Computed values

## SrHg2Cd [Fm-3m]
PBEsol results
mass density: 10.00 g/cm³
total DOS at the Fermi energy: 0.52 per eV per atom

## PbCsH [No. 166]
r2SCAN results
mass density: 5.31 g/cm³
energy relative to competing phases: 76 meV atom⁻¹
cohesion energy: 2.14 eV atom⁻¹
total DOS at the Fermi energy: 0.15 per eV per atom